Formula; Symmetry; Case; Functional; Remark; Result
amorphous InGaZnO4 (cooled at 3 K/ps); -; "O atom (neighbours Ga at 1.79 Å (which has 3 O), In at 2.11 Å (5 O), In at 2.29 Å (5 O); 2.33 Å from the defect) at an O vacancy holding one H (charge +1; as H on metal; the missing O was bonded to 2 In, 1 Ga and 1 Zn; nearest metals Ga at 1.6 Å, Zn at 2.0 Å, In at 2.2 Å, In at 2.6 Å and Zn at 3.3 Å)"; LAK ΔSCF on r2SCAN geometries; "not checked against measurements; a learned potential made the glass; without the cell's charged background, about 0.2 eV higher per unit of positive charge"; ΔBE(O 1s) relative to the O mean in the defect-free film -0.02 eV
clean RuAl(110); -; "surface Al atom (bonded to 6 Ru and 2 Al, and to O of the adsorbate; level with the adsorbate-free surface's top heavy atom; one of 2 alike) beside reacted RuO4 (split into O2Ru (on Al and Ru) and 2 × O (on Al and Ru)), surface coverage 1.00 nm⁻²"; r2SCAN ΔSCF on r2SCAN+rVV10 geometries; "its lab check passed, but had no case like this; other products may be lower"; "EB(Al 2p3/2) − EB(substrate Al 2p3/2) 0.37 eV; Al 2p3/2 BE shift from the substrate line (initial-state part only) 0.32 eV; final-state term of ΔEB(Al 2p3/2) relative to the substrate peak 0.05 eV"
In-Ga-Zn oxide (amorphous, 3:2:1 metal atomic ratio); -; Ga atom (bonded to 5 O at 1.85 to 1.98 Å), undefected host, quenched structure no. 1; LAK on r2SCAN geometries; "such values missed their lab check; a learned potential made the glass"; NQCC C_Q for Ga-71 -10.3 MHz
the gas-phase addition OsO4 + H2 → OsH(O)3(OH); -; -; ωB97M-V//ωB97X-D3(BJ); -; "Eckart tunnelling correction κ for the highest-energy TS at 100 °C 410; Eckart tunnelling correction κ for the highest-energy TS at 200 °C 12; Eckart tunnelling correction κ for the highest-energy TS at 300 °C 4.2; Eckart tunnelling correction κ for the highest-energy TS at 400 °C 2.6"
W3 cluster on freestanding monolayer MoS₂ with one in 16 top S atoms missing; -; non-reacted adsorption configuration; rev-vdW-DF2; "the same calculation in r2SCAN+rVV10 missed its lab check; rests on an intact structure that is metastable against reacting with the surface; the flat form isn't level"; energy of the heaped or upright form less the flat-lying form 0.58 eV
Cu; Fm-3m; B-P pair (interstitial B and P on Cu's site), 108-site supercell, 3.40 Å apart, sharing 3 host neighbours, B beside 6 Cu; r2SCAN meta-GGA; -; "change in total relaxation volume on association of the two defects 0.7 Å³; greatest distance moved by a host atom 0.23 Å; q_Bader(B) -0.26 e; d_min(B-Cu) 1.92 Å; q_Bader(P) -0.55 e; d_min(P-Cu) 2.45 Å"
bare rutile TiO2(110); -; reaction HfCl4 → HfCl3* + Cl* (dissociative adsorption), 1.15 nm² supercell; transition-state theory on r2SCAN+rVV10; "this method missed its lab check on barriers; sensitive to the slab's thickness"; "log10 of the rate coefficient in s⁻¹ for crossing the barrier out of the adsorbed state at 100 °C 8.8; log10 of the rate coefficient in s⁻¹ for crossing the barrier out of the adsorbed state at 200 °C 9.9; log10 of the rate coefficient in s⁻¹ for crossing the barrier out of the adsorbed state at 300 °C 10.5; log10 of the rate coefficient in s⁻¹ for crossing the barrier out of the adsorbed state at 400 °C 11.0"
amorphous HfO₂ surface with an OH density of 6.7 nm⁻²; -; "(cyclopentadienyl)tris(dimethylamido)hafnium adsorbed on a full inhibitor layer of trimethoxy(propyl)silane (bound by Si(nPr)(OMe)3 + H* → SiC5H13O2* + CH4O; 2.5 per nm²), supercell area 1.19 nm², p_gas = 10 Pa"; transition-state theory on ωB97M-V//r2SCAN+rVV10; "not checked against measurements; one patch of a glass that a learned potential made; with estimated vibrations"; log10 of the fractional coverage of physisorbed or chemisorbed intact molecules in equilibrium with the gas at 250 °C, not counting reactions -8.2
β-Si₃N₄; -; Au at an interstitial site, lowest-energy configuration for each charge state; HSE06 hybrid DFT; not checked against measurements; "(+/0) charge transition level above the VBM 3.30 eV; pressure coefficient of the (+1/0) transition level relative to the valence band maximum 3 meV/GPa; pressure coefficient of EC − ε(+1/0) 10 meV/GPa"
S segregated at the Σ3 (111)[11̄0] symmetric tilt grain boundary in fcc Rh; -; 1 solute atom per 0.75 nm²; r2SCAN meta-GGA; "not checked against measurements; the host has moments that may be an artifact"; E(solute at its most stable site on either fracture surface) − E(solute on a substitutional site in bulk Rh) -3.51 eV
positively charged hydrogen interstitial bound to N at the 180° domain wall on the (213̄0) plane of wurtzite GaN; -; IDB* domain wall, kink-to-kink distance 2½ cells, step carried by the kinks already present, charge state q = +1, planar defect density of 1 per 87 Å² of wall; r2SCAN on r2SCAN+rVV10 geometries; "not checked against measurements; uncorrected for its images' field, which can attract the wall"; "Ea for the wall step through the defect, easier direction 0.787 eV; domain-wall step barrier through the defect, harder direction 0.789 eV; highest overall energy barrier for domain-wall motion past the defect in the easier direction 1.715 eV; Ea for domain-wall motion past the defect (overall, hard direction) 1.777 eV"
polar Pca2₁ phase of ZrO₂ with 3.12 cat.% Ba and compensating vacancies on 1.56% of O sites; -; film orientation (001), biaxial strain +1%, alloy model: one Zr₃₁BaO₆₃ SQS, domain state: single, tensor axes: 1 = long axis, 3 = P direction from the fluorite reference; r2SCAN meta-GGA; not checked against measurements; clamped-film piezoelectric coefficient d33,f along the film normal -5.12 pm/V
CH₃C(CH₂)N_ads → CH₃C(CH)N_ads + H_ads on silicon-terminated Mo₃Si(110); -; -; harmonic transition-state theory on rev-vdW-DF2; this method missed its lab check on barriers; "log10(k1/s⁻¹), forward step, T = 200 °C 4.7; log10(k1/s⁻¹), forward step, T = 300 °C 6.2; log10(k1/s⁻¹), forward step, T = 400 °C 7.2; log10 of the site-normalized backward rate constant in s⁻¹ at unit coverages, 300 °C 6.4"
gaseous Ni(C2Me2)(CO)2; -; name: (2-butyne)dicarbonylnickel; ωB97M-V//ωB97X-D3(BJ); -; "Ni 3d weight in the hole orbital created by vertical ionization 78 %; C 2p weight in the hole orbital created by vertical ionization 16 %; hole-orbital RMS radius (vertical ionisation) 1.2 Å"
O-vacancy defect near the interface of an amorphous Al₂O₃ film on amorphous InGaZnO₄; -; 0.4 Å into the amorphous Al2O3 from interface 2, total charge +1, reaction: H in the O vacancy → the vacancy + H on a nearby anion; r2SCAN meta-GGA; "one path at one site in one model; the products have a lower arrangement; only H's modes are counted; not checked against measurements"; "ZPE correction to the forward barrier (H) -0.077 eV; change in forward barrier height due to zero-point energy, deuterated -0.055 eV; ZPE(transition state) − ZPE(final state) for hydrogen -0.168 eV; ΔZPE of the reverse barrier with deuterium -0.119 eV; reaction ZPE change, products minus reactants, with ¹H 0.091 eV; ZPE correction to the reaction energy (D) 0.064 eV"
Ru(101̄1) with adsorbed CCHCHCH(C)O; -; -; r2SCAN+rVV10//rev-vdW-DF2; the same calculation in rev-vdW-DF2 missed its lab check; reaction energy to form it from the gases CH₄, H₂O and H₂ 5.15 eV